Q: What does DFT-r2SCAN give for Fe2SiP in Pmn21?
A: The ΔE_f is -0.31 eV/atom.

Task: estimate the DFT-r2SCAN result for Sr2N3 in P1.
Answer: largest atom-resolved magnetic moment 0.28 μ_B, μ_0M 0.00 T and min(E_non-FM) − E_FM -12 meV per magnetic atom